Task: estimate the B3LYP-D4/C-PCM result for the WO<sub>2</sub>(OH)-NHWO<sub>2</sub>OH cluster (model of an oxidised tungsten nitride surface) at the second transition state of aqueous W-N cleavage by HCl (3 further explicit waters, etchant at 1 mol/L, its parts already together, a path on which the metal first binds the new group; at this point: W-N breaks).
Answer: tungsten–nitrogen separation along the bond to the leaving group 3.174 angstrom and magnitude of the imaginary vibrational frequency 78 cm-1